SevenNet-0 (machine-learned potential) predicts that NbCo3Ge2 in P4/mmm has a wavenumber of the lowest-lying optical phonon at the Brillouin zone centre (negative if imaginary) of 53.63 cm^-1.

DFT-PBEsol predicts that TaPdNi2 in P4/mmm has a wavenumber of the lowest-lying optical phonon at the Brillouin zone centre (negative if imaginary) of 83.43 cm^-1.